First-principles data

* Pt3AgYb4Sb4 (space group P-43m): DFT (PBEsol) transverse speed of sound in a polycrystal 1.821 km/s, elastic Debye temperature 211.9 K